DFT results

We ran HSE06 on Ta on Al's site in zinc-blende AlP in F-43m and found that its r_min(Ta–P), charge state q = +2 is 2.40 Å, its Ta off-site displacement, q = +2 is 0.06 Å, its r_min(Ta–P), charge state q = +1 is 2.41 Å, its Ta off-site displacement, q = +1 is 0.06 Å, its r_min(Ta–P), charge state q = 0 is 2.43 Å and its Ta off-site displacement, q = 0 is 0.01 Å.